Simulation summary

Q: What does HSE06 ΔSCF give for a Hf atom (bonded to 6 O at 1.92 to 2.32 Å; 0.2 Å into the amorphous SiO2 from the SiO2/HfO2 interface nearest the channel's upper face) in a stack of HfO2/SiO2 on Si0.75Ge0.25(001) strained to Si (remark: atoms' shifts narrowly missed their lab check; one small model of the interface; the alloy is an ordered stand-in; a final state kept from drawing electrons into an empty level; the frozen core made Hf's shifts 21% too large in test molecules; includes this model's interface dipole)?
A: The Hf 4f core-level shift with respect to the mean binding energy in the a-HfO₂ interior is 0.06 eV.

Task: estimate the r2SCAN ΔSCF on HSE06 geometries result for a Hf atom (bonded to 6 O at 1.94 to 2.68 Å; 3.2 Å from the defect's centre; 4.7 Å into the amorphous HfO2 from the interface) at an O vacancy (charge 0; 5.5 Å into the amorphous HfO2 from the interface) in a stack of a-HfO₂-coated a-In₃GaZn₂O₈ (remark: atoms' shifts narrowly missed their lab check; one small model of the interface; the frozen core made Hf's shifts 21% too large in test molecules).
Answer: Hf 4f binding energy shift with respect to the same atom without the defect -0.30 eV

Task: estimate the r2SCAN ΔSCF on HSE06 geometries result for a Hf atom (bonded to 6 O at 2.04 to 2.21 Å; 4.6 Å from the defect's centre; 0.1 Å into the amorphous InGa3Zn2O8 from the interface) at an O vacancy with added N (charge +5; 0.3 Å into the amorphous InGa3Zn2O8 from the interface) in a stack of a-HfO₂-coated a-InGa₃Zn₂O₈ (remark: atoms' shifts narrowly missed their lab check; one small model of the interface; includes a wider rearrangement of the stack; atoms move off their sites; the frozen core made Hf's shifts 21% too large in test molecules).
Answer: Hf 4f binding energy shift with respect to the same atom without the defect 1.07 eV

Q: What does r2SCAN ΔSCF give for a complex of Al-site Hf and Al-site Y in α-aluminum(III) oxide (charge +1, atom: Hf with 6 O at 1.99 to 2.09 Å, part of the defect) (remark: such values missed their lab check, which had only other elements; the frozen core may make Hf's shifts 10 to 20% too large)?
A: The Hf 4f core-level shift with respect to Hf_Al in the +1 charge state is -0.20 eV, the initial-state Hf 4f binding-energy shift with respect to the Hf_Al defect with charge +1 is -0.19 eV and the core-hole screening contribution to the Hf 4f binding-energy shift with respect to substitutional Hf_Al with charge +1 is -0.01 eV.

Q: What does PBEsol ΔSCF on HSE06 geometries give for a Hf atom (bonded to 4 O at 1.99 to 2.30 Å and 1 Hf at 3.37 Å; 1.8 Å from the defect's centre; 4.6 Å into the amorphous HfO2 from the SiO2/HfO2 interface nearest the channel's upper face) at an O vacancy (charge 0; 4.5 Å into the amorphous HfO2 from the SiO2/HfO2 interface nearest the channel's upper face) in a stack of HfO2/SiO2 on Si(001) (remark: atoms' shifts narrowly missed their lab check; one small model of the interface; without the defect, a final state kept from drawing electrons into an empty level; a final state kept from drawing electrons into an empty level; the frozen core made Hf's shifts 21% too large in test molecules)?
A: The Hf 4f binding energy shift with respect to the same atom without the defect is -0.80 eV, the initial-state term of ΔEB(Hf 4f) relative to the same atom in the defect-free model is -0.45 eV and the ΔEB^final(Hf 4f), screening term only, vs. the same atom without the defect is -0.35 eV.

Q: What does r2SCAN ΔSCF on HSE06 geometries give for a Hf atom (bonded to 5 O at 1.97 to 2.09 Å; 3.8 Å from the defect's centre; 1.5 Å into the orthorhombic Hf0.5Zr0.5O2 from the interface) at an O vacancy with added N (charge +5; 1.0 Å into the amorphous SiO2 from the interface) in a stack of orthorhombic Hf0.5Zr0.5O2(100) on amorphous SiO2 (remark: atoms' shifts narrowly missed their lab check; one small model of the interface; the alloy is an ordered stand-in; includes a wider rearrangement of the stack; atoms move off their sites; the passivant doesn't stay bonded at the defect; the frozen core made Hf's shifts 21% too large in test molecules)?
A: The Hf 4f binding energy shift with respect to the same atom without the defect is 1.09 eV.

Task: estimate the r2SCAN ΔSCF on HSE06 geometries result for a Hf atom (bonded to 5 O at 1.92 to 2.18 Å; 2.2 Å from the defect's centre; 1.2 Å into the monoclinic HfO2 from the interface) at an O vacancy (charge +2; 0.7 Å into the monoclinic HfO2 from the interface) in a stack of monoclinic HfO₂(001) film on an amorphous SiO₂ substrate (remark: atoms' shifts narrowly missed their lab check; one small model of the interface; the frozen core made Hf's shifts 21% too large in test molecules).
Answer: Hf 4f core-level shift (CLS) referenced to the mean binding energy within the m-HfO₂ in the absence of the defect 1.17 eV

Q: What does r2SCAN ΔSCF on HSE06 geometries give for a Hf atom (bonded to 6 O at 1.96 to 2.33 Å; 2.3 Å from the defect's centre; 0.6 Å into the amorphous HfO2 from the interface) at an O vacancy (charge 0; 1.3 Å into the amorphous In2O3 from the interface) in a stack of a-HfO₂-coated a-In₂O₃ (remark: atoms' shifts narrowly missed their lab check; one small model of the interface; the frozen core made Hf's shifts 21% too large in test molecules)?
A: The hafnium 4f binding energy minus its average over the interior of the amorphous HfO₂ lacking the defect is -0.41 eV.

Q: What does HSE06 ΔSCF give for a Hf atom (bonded to 7 O at 2.03 to 2.35 Å; 2.8 Å from the defect's centre; 3.1 Å into the amorphous HfO2 from the interface) at an O vacancy with added H (charge +1; 1.7 Å into the amorphous HfO2 from the interface) in a stack of HfO₂-on-silicon system with (001) substrate orientation (remark: atoms' shifts narrowly missed their lab check; one small model of the interface; atoms move off their sites; the passivant doesn't stay bonded at the defect; the frozen core made Hf's shifts 21% too large in test molecules)?
A: The hafnium 4f binding energy minus its average over the interior of the amorphous HfO₂ lacking the defect is 0.31 eV.

Q: What does r2SCAN ΔSCF give for a Hf atom (bonded to 6 O at 2.01 to 2.78 Å, 1 F at 2.14 Å and 1 N at 2.73 Å; bonded to the added F; 2.8 Å into the amorphous HfO2 from the electrode's outer plane) at F on O's site (2.0 Å into the amorphous HfO2 from the electrode's outer plane) in a stack of non-crystalline HfO₂ confined between the (001) faces of two TiN electrodes (remark: atoms' shifts narrowly missed their lab check; one small model of the interface; the stack has a lower, rebuilt form; without the defect, a final state screened by an electron from the metal, up to 1 eV under the poorly screened one; a final state screened by an electron from the metal, up to 1 eV under the poorly screened one; the frozen core made Hf's shifts 21% too large in test molecules)?
A: The Hf 4f binding energy shift with respect to the same atom without the defect is 0.25 eV.

Task: estimate the PBEsol ΔSCF on r2SCAN geometries result for a complex of O-site S and O-site S in monoclinic hafnium(IV) oxide (charge +2, on the O site with 3 Hf at 2.04 to 2.14 Å, atom: Hf with 6 O at 2.01 to 2.86 Å and 2 S at 2.42 to 2.49 Å, 2.4 Å from the defect) (remark: such values missed their lab check, which had only other elements; the frozen core may make Hf's shifts 10 to 20% too large).
Answer: EB(Hf 4f) − EB(Hf 4f, perfect crystal) 0.11 eV

Task: estimate the r2SCAN ΔSCF result for Hf on La's site next to Zr on La's site in hexagonal La2O3 (P-3m1) (charge +2, on the O site with 4 La at 2.37 to 2.45 Å, atom: Hf with 6 O at 2.11 to 2.16 Å, part of the defect) (remark: such values missed their lab check, which had only other elements; the frozen core may make Hf's shifts 10 to 20% too large).
Answer: Hf 4f core-level shift with respect to Hf_La in the +1 charge state 0.12 eV, initial-state Hf 4f binding-energy shift with respect to the Hf_La defect with charge +1 0.11 eV and core-hole screening contribution to the Hf 4f binding-energy shift with respect to substitutional Hf_La with charge +1 0.01 eV

Q: What does LAK ΔSCF on r2SCAN geometries give for a Hf atom (bonded to 5 O at 1.99 to 2.25 Å, 1 F at 2.11 Å and 1 Pt at 3.20 Å; bonded to the added F; 3.0 Å into the monoclinic HfO2(010) from the electrode's outer plane) at F on O's site (2.4 Å into the monoclinic HfO2(010) from the electrode's outer plane) in a stack of monoclinic-phase HfO₂(010) between two Pt(111) electrodes (remark: atoms' shifts narrowly missed their lab check; one small model of the interface; the shift's zero is unsure by a few tenths of an eV; the frozen core made Hf's shifts 21% too large in test molecules)?
A: The ΔEB(Hf 4f) with respect to the mean EB 3 to 5.5 Å from the metal in monoclinic HfO₂(010) without the defect is 0.06 eV.

Q: What does PBEsol ΔSCF on HSE06 geometries give for a Hf atom (bonded to 7 O at 2.00 to 2.31 Å; 2.4 Å from the defect's centre; 1.4 Å into the amorphous HfO2 from the interface) at an O vacancy with added 2 H (charge +4; 0.5 Å into the amorphous InGaZn4O7 from the interface) in a stack of a-HfO₂-coated a-InGaZn₄O₇ (remark: atoms' shifts narrowly missed their lab check; one small model of the interface; includes a wider rearrangement of the stack; an unsure alignment; atoms move off their sites; the passivant doesn't stay bonded at the defect; the defect has rebonded away from its first site; the frozen core made Hf's shifts 21% too large in test molecules)?
A: The hafnium 4f binding energy minus its average over the interior of the amorphous HfO₂ lacking the defect is 0.56 eV, the initial-state contribution to the Hf 4f core-level shift relative to the mean line position inside defect-free amorphous HfO₂ is 0.61 eV and the final-state contribution to the Hf 4f core-level shift relative to the mean line inside defect-free amorphous HfO₂ is -0.05 eV.

Q: What does HSE06 ΔSCF give for a Hf atom (bonded to 1 H at 2.00 Å and 6 O at 2.06 to 2.28 Å; bonded to the added H; 4.8 Å into the amorphous Hf0.5Zr0.5O2 from the SiO2/Hf0.5Zr0.5O2 interface nearest the channel's upper face) at interstitial H (charge -1; 4.4 Å into the amorphous Hf0.5Zr0.5O2 from the SiO2/Hf0.5Zr0.5O2 interface nearest the channel's lower face) in a stack of Hf₀.₅Zr₀.₅O₂-on-SiO₂ dielectric stack on the (001) surface of silicon (remark: atoms' shifts narrowly missed their lab check; one small model of the interface; includes a wider rearrangement of the stack; a final state kept from drawing electrons into an empty level; the frozen core made Hf's shifts 21% too large in test molecules; not converged with the cell's size)?
A: The hafnium 4f binding energy minus its average over the interior of the amorphous Hf₀.₅Zr₀.₅O₂ lacking the defect is -0.20 eV.

Task: estimate the r2SCAN ΔSCF on HSE06 geometries result for a Hf atom (bonded to 7 O at 1.99 to 2.43 Å; 2.7 Å from the defect's centre; 1.0 Å into the amorphous HfO2 from the interface) at interstitial H (charge +1; 0.7 Å into the amorphous HfO2 from the interface) in a stack of a-HfO₂-coated a-Al₂O₃ (remark: atoms' shifts narrowly missed their lab check; one small model of the interface; includes a wider rearrangement of the stack; the frozen core made Hf's shifts 21% too large in test molecules).
Answer: hafnium 4f binding energy minus its average over the interior of the amorphous HfO₂ lacking the defect 0.70 eV

Q: What does PBEsol ΔSCF on HSE06 geometries give for a Hf atom (bonded to 6 O at 2.01 to 2.22 Å; 2.2 Å from the defect's centre; 1.1 Å into the orthorhombic Hf0.5Zr0.5O2 from the interface) at an O vacancy (charge +2; at the interface) in a stack of orthorhombic Hf₀.₅Zr₀.₅O₂(100)/amorphous Al₂O₃ stack (remark: atoms' shifts narrowly missed their lab check; one small model of the interface; the alloy is an ordered stand-in; the frozen core made Hf's shifts 21% too large in test molecules)?
A: The Hf 4f core-level shift vs. the average line in pristine orthorhombic Hf₀.₅Zr₀.₅O₂ is 0.97 eV, the Hf 4f initial-state shift relative to the mean line in orthorhombic-phase Hf₀.₅Zr₀.₅O₂ without the defect is 0.88 eV and the Hf 4f core-level shift due to final-state effects, taking as reference the mean line inside the defect-free orthorhombic Hf₀.₅Zr₀.₅O₂ film is 0.09 eV.

Q: What does HSE06 ΔSCF on r2SCAN geometries give for a complex of Ga-site Hf and Ga-site Mg in beta-gallium sesquioxide (C2/m) (charge 0, on the Ga site with 6 O at 1.94 to 2.07 Å, atom: Hf with 6 O at 1.97 to 2.19 Å, part of the defect) (remark: such values missed their lab check, which had only other elements; the frozen core may make Hf's shifts 10 to 20% too large)?
A: The Hf 4f core-level shift with respect to Hf_Ga in the +1 charge state is -0.54 eV.

Q: What does r2SCAN ΔSCF on HSE06+D3(BJ) geometries give for a Hf atom (bonded to 5 O at 2.03 to 2.13 Å; 2.0 Å from the defect's centre; 2.3 Å into the amorphous HfO2 from the interface) at an O vacancy (charge 0; 1.5 Å into the amorphous HfO2 from the interface) in a stack of non-crystalline HfO₂ on top of a single WSe₂ monolayer (remark: atoms' shifts narrowly missed their lab check; one small model of the interface; the frozen core made Hf's shifts 21% too large in test molecules)?
A: The Hf 4f binding energy shift with respect to the same atom without the defect is -0.51 eV.

Q: What does HSE06 ΔSCF give for a Hf atom (bonded to 5 O at 1.90 to 2.23 Å and 1 Ga at 2.96 Å; 1.9 Å from the defect's centre; 1.9 Å into the amorphous HfO2 from the interface at the Ga face (0001) of GaN) at an O vacancy (charge 0; 2.5 Å into the amorphous HfO2 from the interface at the Ga face (0001) of GaN) in a stack of HfO₂/GaN(0001) (remark: atoms' shifts narrowly missed their lab check; one small model of the interface; atoms move off their sites; the frozen core made Hf's shifts 21% too large in test molecules)?
A: The Hf 4f binding energy shift with respect to the same atom without the defect is -0.36 eV.